Formula  Space group  Case  Functional  Remark  Result
Au  Fm-3m  in tension along [100], other stresses relaxed  r²SCAN  not checked against measurements; approximate; only a few wavevectors were tested  ideal strength (true stress, limited by elastic instability) 3.53 GPa; nominal tensile strain at the onset of instability 7.5 %
MoSi2  #139  C11b phase, under uniaxial tensile stress along [111]  r²SCAN  not checked against measurements; approximate; only a few wavevectors were tested  true stress at the onset of the first instability (soft phonon mode) 37.0 GPa; nominal tensile strain at the onset of instability 12.1 %
Si  #227  (111)[-1-12] shear loading, all other σ_ij = 0  r²SCAN  not checked against measurements; approximate; only a few wavevectors were tested  ideal strength (true stress, limited by elastic instability) 13.7 GPa; critical engineering shear strain γ_c for the first lattice instability 23.4 %
TiN  #225  [111] tensile test under a steady hydrostatic tensile preload of 2 GPa, otherwise free to deform, stress and strain zeroed after preloading  r²SCAN  not checked against measurements; approximate; only a few wavevectors were tested  true stress at the onset of the first instability (soft phonon mode) 57.1 GPa; nominal tensile strain at the onset of instability 14.2 %
RuAl  Pm-3m  in shear on (001) along [100], other stresses relaxed  r²SCAN  not checked against measurements; approximate; only a few wavevectors were tested  true stress at the onset of the first instability (soft phonon mode) 18.7 GPa; critical engineering shear strain γ_c for the first lattice instability 16.2 %
AlN  P63mc  wurtzite structure, in shear on (11-20) along [0001], other stresses relaxed  r²SCAN  not checked against measurements; approximate; only a few wavevectors were tested  ideal strength (true stress, limited by elastic instability) 27.4 GPa; critical engineering shear strain γ_c for the first lattice instability 25.4 %